First-principles data

Ag2CdCl4 in C2/m, on the lattice of K2CdCl4 by HSE06 -> computed smallest valence-to-conduction band gap at the same k-point 3.452 eV
tetragonal Zr2N2O in I4/mmm by DSH -> computed smallest valence-to-conduction band gap at the same k-point 3.710 eV